Compound & Symmetry & System & Theory & Remark & Result \\
\hline
Li₂BaCaAs₂ & P3̄m1 & - & optB88-vdW & - & electron band mass 0.42 m_0 \\
Ga₃AlAs₂P₂ & Cmm2 & - & hybrid DFT (HSE06) & - & computed energy band gap 1.94 eV \\
PbGe₂SSeTe & I4mm & - & PET-MAD-S 1.6 (machine-learned potential) & - & average volume per atom 26.1 A^3/atom \\
LiBa₂RuO₆ & Fm3̄m & - & DFT (r2SCAN) & - & formation enthalpy -2.08 eV per atom \\
BaAuNiGa & R3m & - & DFT (PBEsol) & - & lowest Γ-point phonon frequency excluding acoustic modes (imaginary reported as negative) 37.73 cm^-1 \\
Cd₂ZnSeSTe & C2 & - & DFT (r2SCAN) & - & average volume per atom 27.5 A^3/atom \\
ZrVO4 & Pc & - & hybrid DFT (HSE06) & - & maximum spin magnetic moment on a single atom 0.836 Bohr magnetons \\
MgCdS₂ & R3m & - & DFT-LDA & - & average volume per atom 22.8 A^3/atom \\
Au₂SnGeTe₄ & Fmm2 & - & DFT (PBEsol) & - & average volume per atom 31.2 A^3/atom \\
HfZrTiTeS5 & P1 & - & PBEsol+DMFT & - & largest persistent d-electron local moment in the paramagnet 0.039 Bohr magnetons; maximum instantaneous local moment of a d shell 1.440 Bohr magnetons \\
CsZn₂BO₃Cl₂ & R32 & -0.5% (0001) biaxial strain & RS-DDH & - & computed energy band gap 7.72 eV \\
Pb₂LaNbO₆ & I4/m & - & MACE-MPA-0 (machine-learned potential) & - & lowest Γ-point phonon frequency excluding acoustic modes (imaginary reported as negative) -124.5 cm^-1 \\
NbVFe & Imma & -2.4% biaxial strain in the (010) plane & DFT (PBEsol) & - & lowest Γ-point phonon frequency excluding acoustic modes (imaginary reported as negative) 124.8 cm^-1 \\
zirconium monotelluride (ZrTe) & Pnma & in the TiTe lattice & SCAN+rVV10 & - & computed energy band gap 0.00 eV \\
La₂Mn₄Al₃GaC₂ & I4mm & - & DFT (r2SCAN) & doubtful: the reference from which the result counts may be unsound & ΔE_mix vs. P4/mmm LaMn₂Al₂C and P4/mmm LaMn₂Ga₂C -27.12 meV atom⁻¹ \\
Ba3P2Se8 & R-3m & - & r²SCAN+D3(BJ)-ATM & without LO-TO splitting & highest optical phonon frequency at Γ 448 cm^-1 \\